Compound	System	Method	Remark	Result
SiH3SiH2SiH2(ads) on (Ni,Si)-terminated NiSi(111) with CO(ads) already present at 8.6 nm⁻²	1.16 nm² cell	rev-vdW-DF2	the surface itself rearranges; the layer rearranges into a higher form than its reference, and a lower one may exist	shortest bond from adsorbate Si to surface Si 2.40 Å; longest Si-H bond length within the adsorbate 1.50 Å; Si-Si bond length within the adsorbate 2.35 Å
SiCl* on Si-precovered Ni-terminated δ-Ni2Si(100) (cell axes ordered b < a < c, 15.3 Si per nm²)	1.05 nm² cell	rev-vdW-DF2	the surface itself rearranges	shortest bond from adsorbate Si to surface Si 2.33 Å; Si-Cl bond length within the adsorbate 2.08 Å
SiHCl2 at Si-terminated MoSi2(112) (tetragonal polymorph) precovered by 4.0 PF3 per nm²	1.24 nm² cell	rev-vdW-DF2	an adsorbed state may be short-lived; the layer has a lower arrangement that the search missed; the search may have missed a lower arrangement of the layer	shortest bond from adsorbate Si to surface Si 2.40 Å; longest Cl-Si bond length within the adsorbate 2.11 Å; Si-H bond length within the adsorbate 1.50 Å